{"compound": "amorphous InGaZnO₄ with a low mass density of 4.75 g cm⁻³", "system": "O atom (neighbours Zn at 2.04 Å (which has 4 O), In at 2.11 Å (5 O), In at 2.15 Å (6 O), In at 2.20 Å (5 O)), undefected host, quenched structure no. 5, broadening width 1 eV, energies corrected to reproduce the experimental peak in ZnO", "method": "r2SCAN with a full core hole", "remark": "such values missed their lab check; a learned potential made the glass", "onset of the O K-edge absorption (where the cross-section reaches 0.25 Mb) [eV]": 531.71, "centroid of the O K-edge absorption (over 528 to 548 eV) [eV]": 538.50, "peak energy of the O K-edge absorption (1st of 3 peaks) [eV]": 533.6, "peak energy of the O K-edge absorption (2nd of 3 peaks) [eV]": 536.8, "peak energy of the O K-edge absorption (3rd of 3 peaks) [eV]": 539.8}
{"compound": "amorphous Ga-Zn oxide (Ga:Zn = 2:1)", "system": "O atom (neighbours Ga at 1.82 Å (which has 4 O), Zn at 1.87 Å (4 O), Zn at 1.93 Å (4 O)), defect-free, quenched sample 7, 1 eV broadening, energy scale calibrated to ZnO's measured peak", "method": "r2SCAN with a full core hole", "remark": "such values missed their lab check; a learned potential made the glass", "onset of the O K-edge absorption (where the cross-section reaches 0.25 Mb) [eV]": 532.26, "centroid of the O K-edge absorption (over 528 to 548 eV) [eV]": 538.87, "peak energy of the O K-edge absorption (1st of 2 peaks) [eV]": 535.1, "peak energy of the O K-edge absorption (2nd of 2 peaks) [eV]": 538.2}